Computed values

[GGA-PBEsol] TaSi5CGe5 (P3m1, No. 156): ΔHf = 0.41 eV per atom
[r²SCAN+rVV10] Y3Ni4Sn4 intermetallic (Immm, No. 71): ΔHf = -0.61 eV per atom
[r²SCAN] ordered CsPbAs0.5P0.5 (R3m, No. 160): ΔHf = -0.43 eV per atom
[HSE] ZrNbTa2Ge2 (P4mm) (remark: doubtful: it includes the strain energy of another functional's geometry): ΔHf = -0.58 eV per atom
[MACE-MPA-0 (machine-learned potential)] ordered K0.5Li1.5S (R-3m, No. 166): ΔHf = -1.19 eV per atom
[GGA-PBEsol] HfCo2Ni2Al3 intermetallic (P-4m2, No. 115): ΔHf = -0.58 eV per atom
[MACE-MPA-0 (machine-learned potential)] Sb3Al5PAs7 (R3m, No. 160): ΔHf = -0.21 eV per atom
[r²SCAN] NiRu7 intermetallic (Fm-3m, No. 225): ΔHf = 0.16 eV per atom
[GAM] Co2Pt5Ge3Si5 (R3m, No. 160): ΔHf = -0.02 eV per atom
[HSE] Pb2FeNbO6 (Fm-3m) (remark: not the ground state): ΔHf = -1.86 eV per atom
[GGA-PBEsol] SrLu2HfO6 (strontium lutetium hafnium oxide) (R-3, No. 148): ΔHf = -3.42 eV per atom
[GGA-PBEsol] Zn2CdS3 (zinc cadmium sulfide) (Cmc21, No. 36): ΔHf = -0.76 eV per atom
[LDA] Ca3Au2Zn2Sb4 (calcium gold zinc antimonide) (P-3m1, No. 164) (remark: doubtful: it includes the strain energy of another functional's geometry): ΔHf = -0.64 eV per atom
[PET-MAD-S 1.6 (machine-learned potential)] Cs2K2HfS4 (cesium potassium hafnium sulfide) (C222, No. 21): ΔHf = -1.55 eV per atom
[WC] AlTa4W5 intermetallic (P4/mmm, No. 123) (remark: doubtful: it includes the strain energy of another functional's geometry): ΔHf = -0.03 eV per atom
[r²SCAN+rVV10] PdNi2In intermetallic (I-4m2, No. 119) (remark: doubtful: it includes the strain energy of another functional's geometry): ΔHf = -0.16 eV per atom